r2SCAN+rVV10 run on Ge(100)-(2×1), with one SH and one H on each dimer, and every SH on the same side of the row, band of the Ge-S stretch of SH bonded to Ge (2 modes per cell) at the reacting site before the step S-H* + MoO2Cl2 → S-MoO2Cl* + HCl, 1.3 nm² cell finished: harmonic band position averaged over modes with intensities as weights = 381 1/cm, harmonic vibrational frequency upon H-to-D isotopic substitution = 375 1/cm
HSE06 on r2SCAN geometries run on amorphous In-Ga-Zn oxide (In:Ga:Zn = 2:1:2), O atom (bonded to 2 In and 2 Zn at 2.03 to 2.18 Å), defect-free, quenched sample 5 (remark: such values missed their lab check; a learned potential made the glass) finished: ¹⁷O C_Q = -3.25 MHz